Simulation summary

alpha-Bi2Ti4O11 by r2SCAN+U -> formation energy from the elements -2.8 eV/atom